Calculated properties

Within GGA-PBEsol, Ta3Cr in P4/mmm (-2% biaxial strain in the (100) plane) (remark: without LO-TO splitting) is found to have a highest zone-center phonon frequency of 267 cm⁻¹. full-Heusler MnCo₂Sn (+3% uniaxial strain along [110]) was studied in r²SCAN (remark: without LO-TO splitting), where its highest zone-center phonon frequency equals 255 cm⁻¹. Ti₃Ir₂PdAl₃ in P6̄2m, No. 189 was studied in r²SCAN (remark: without LO-TO splitting), where its highest zone-center phonon frequency equals 372 cm⁻¹. SiGe7 in P-4m2 was studied in PET-OMAD-S (machine-learned potential) (remark: without LO-TO splitting), where its highest zone-center phonon frequency equals 381 cm⁻¹.